Compound	Symmetry	Method	Formation energy [eV per atom]
NiAsP	P2_1/c	DFT-r2SCAN	-0.34